{"formula": "cubic LiMgNiSb", "sg": "F-43m, #216", "xc": "r²SCAN", "ρ_ph(300 K) along the best-conducting direction (r2SCAN) [uOhm cm]": 33.12, "ratio of the largest to the smallest principal resistivity calculated with r2SCAN": 1, "ρ_ph(77 K) from Ziman's formula with r2SCAN [uOhm cm]": 5.70, "r2SCAN phonon-limited TCR at 300 K [% per K]": 0.36, "Drude mean free time of electrons at 300 K from the r2SCAN functional [fs]": 41.5, "r2SCAN plasma frequency [eV]": 1.89}
{"formula": "tetragonal CsLi2PbCl5", "sg": "P4/mmm, #123", "xc": "r²SCAN", "electronic contribution to the dielectric constant": 3.28}
{"formula": "hexagonal Mg2Al", "sg": "P-62m, #189", "case": "wavelength: 532, thickness: 10", "xc": "GGA-PBE", "lowest principal plasma energy [eV]": 7.01, "spectral reflectance at 532 nm [%]": 88, "quasi-static Q_LSPR (−ε_1/ε_2) at 532 nm": 2.61, "CIE L*": 95, "CIE a*": 0.00, "b* color value (+ yellow, − blue)": -1}
{"formula": "cubic Ca2La2Sb3", "sg": "I213, #199", "xc": "r²SCAN", "net spin moment [μB/atom]": 0.14}